Simulation summary

| crystal | space group | case | method | remark | theoretical E<sub>g</sub>^dir [eV] |
|---|---|---|---|---|---|
| C3H12InN | R3m | - | MVS | - | 5.335 |
| InLaO<sub>4</sub>Rb<sub>2</sub> | P2/m | - | mBEEF | - | 2.799 |
| AgO<sub>2</sub>PS<sub>2</sub>Zn | C2 | - | DD-RSH-CAM | - | 5.219 |
| Na<sub>3</sub>NbS<sub>2</sub>Se<sub>2</sub> | Cmm2 | - | RS-DDH | - | 5.280 |
| In2Ga2P3As | Pm | - | HSE06@PBE | - | 0.959 |
| Br<sub>3</sub>KYb | Pm-3m | - | ωB97X | 4f levels left out | 9.638 |
| C4Br2F6Te | C2/c | at 1.5 GPa | HSE06+D3 | - | 3.511 |
| BrNPbSr | R3m | - | DFT (LDA) | - | 1.733 |